Calculated properties

When ilmenite potassium metaantimonate (temperature: 300) is calculated with Boltzmann equation in PET-MAD, on a structure that the potential relaxed and DFT didn't, the off-diagonal share of the lattice thermal conductivity at room temperature in an MLIP-based BTE calculation is 3 %, the four-phonon scattering rate normalized to the total rate for heat-carrying phonons at room temperature (BTE with MLP force constants) is 5 % and the phonon MFP at 50% of cumulative κL at room temperature from the Boltzmann transport equation with an MLIP is 36.4 nm.

When La2GeBr2 (R-3m) (temperature: 300) is calculated with Boltzmann equation in PET-MAD, on a structure that the potential relaxed and DFT didn't, the off-diagonal share of the lattice thermal conductivity at room temperature in an MLIP-based BTE calculation is 2 %, the four-phonon scattering rate normalized to the total rate for heat-carrying phonons at room temperature (BTE with MLP force constants) is 8 % and the phonon MFP at 50% of cumulative κL at room temperature from the Boltzmann transport equation with an MLIP is 23.4 nm.

We ran Boltzmann equation in PET-OMat, on a structure that the potential relaxed and DFT didn't on Cr2GaNaO8 (C2/m) (temperature: 300) and found that its off-diagonal share of the lattice thermal conductivity at room temperature in an MLIP-based BTE calculation is 22 %, its four-phonon scattering rate normalized to the total rate for heat-carrying phonons at room temperature (BTE with MLP force constants) is 23 % and its phonon MFP at 50% of cumulative κL at room temperature from the Boltzmann transport equation with an MLIP is 4.7 nm.

We ran Boltzmann equation in PET-MAD, on a structure that the potential relaxed and DFT didn't on Cd2LiNaSb2 (P3m1) (temperature: 300) and found that its off-diagonal share of the lattice thermal conductivity at room temperature in an MLIP-based BTE calculation is 14 %, its four-phonon scattering rate normalized to the total rate for heat-carrying phonons at room temperature (BTE with MLP force constants) is 11 % and its phonon MFP at 50% of cumulative κL at room temperature from the Boltzmann transport equation with an MLIP is 22.7 nm.

When Hf3Nd4O12 (P-1) (temperature: 300) is calculated with Boltzmann equation in PET-OMat, on a structure that the potential relaxed and DFT didn't, the off-diagonal share of the lattice thermal conductivity at room temperature in an MLIP-based BTE calculation is 11 %, the four-phonon scattering rate normalized to the total rate for heat-carrying phonons at room temperature (BTE with MLP force constants) is 6 % and the phonon MFP at 50% of cumulative κL at room temperature from the Boltzmann transport equation with an MLIP is 37.0 nm.

We ran Boltzmann equation in PET-MAD, on a structure that the potential relaxed and DFT didn't on HfCuTlS3 (Cmcm) (temperature: 300) and found that its off-diagonal share of the lattice thermal conductivity at room temperature in an MLIP-based BTE calculation is 10 %, its four-phonon scattering rate normalized to the total rate for heat-carrying phonons at room temperature (BTE with MLP force constants) is 19 % and its phonon MFP at 50% of cumulative κL at room temperature from the Boltzmann transport equation with an MLIP is 5.8 nm.

When ullmannite-type IrSbS (temperature: 300) is calculated with Boltzmann equation in PET-MAD, on a structure that the potential relaxed and DFT didn't, the off-diagonal share of the lattice thermal conductivity at room temperature in an MLIP-based BTE calculation is 0.0 %, the four-phonon scattering rate normalized to the total rate for heat-carrying phonons at room temperature (BTE with MLP force constants) is 4 % and the phonon MFP at 50% of cumulative κL at room temperature from the Boltzmann transport equation with an MLIP is 134.6 nm.

When UTm2SrO7 (Cmcm) (temperature: 300) is calculated with Boltzmann equation in PET-OMat, on a structure that the potential relaxed and DFT didn't, the off-diagonal share of the lattice thermal conductivity at room temperature in an MLIP-based BTE calculation is 27 %, the four-phonon scattering rate normalized to the total rate for heat-carrying phonons at room temperature (BTE with MLP force constants) is 14 % and the phonon MFP at 50% of cumulative κL at room temperature from the Boltzmann transport equation with an MLIP is 7.7 nm.

We ran Boltzmann equation in PET-MAD, on a structure that the potential relaxed and DFT didn't on Mo2ZnLi2N4 (R-3m) (temperature: 300) and found that its off-diagonal share of the lattice thermal conductivity at room temperature in an MLIP-based BTE calculation is 1 %, its four-phonon scattering rate normalized to the total rate for heat-carrying phonons at room temperature (BTE with MLP force constants) is 10 %, its phonon MFP at 50% of cumulative κL at room temperature from the Boltzmann transport equation with an MLIP is 23.8 nm, its κL along a at room temperature (MLIP, BTE) is 30.46 W/(m K), its MLIP-based phonon thermal conductivity in the b direction at room temperature from Boltzmann transport theory is 30.46 W/(m K) and its lattice thermal conductivity along the c axis at room temperature (BTE, MLIP) is 2.49 W/(m K).

We ran Boltzmann equation in PET-MAD, on a structure that the potential relaxed and DFT didn't on In2Ge3O2 (P-421m) (temperature: 300) and found that its off-diagonal share of the lattice thermal conductivity at room temperature in an MLIP-based BTE calculation is 1 %, its four-phonon scattering rate normalized to the total rate for heat-carrying phonons at room temperature (BTE with MLP force constants) is 8 % and its phonon MFP at 50% of cumulative κL at room temperature from the Boltzmann transport equation with an MLIP is 169.1 nm.

When CuMgSmAs2 (P3m1) (temperature: 300) is calculated with Boltzmann equation in PET-OMat, on a structure that the potential relaxed and DFT didn't, the off-diagonal share of the lattice thermal conductivity at room temperature in an MLIP-based BTE calculation is 4 %, the four-phonon scattering rate normalized to the total rate for heat-carrying phonons at room temperature (BTE with MLP force constants) is 7 % and the phonon MFP at 50% of cumulative κL at room temperature from the Boltzmann transport equation with an MLIP is 30.1 nm.

When SnK2As2 (Ibam) (temperature: 300) is calculated with Boltzmann equation in PET-MAD, on a structure that the potential relaxed and DFT didn't, the off-diagonal share of the lattice thermal conductivity at room temperature in an MLIP-based BTE calculation is 21 %, the four-phonon scattering rate normalized to the total rate for heat-carrying phonons at room temperature (BTE with MLP force constants) is 23 % and the phonon MFP at 50% of cumulative κL at room temperature from the Boltzmann transport equation with an MLIP is 6.9 nm.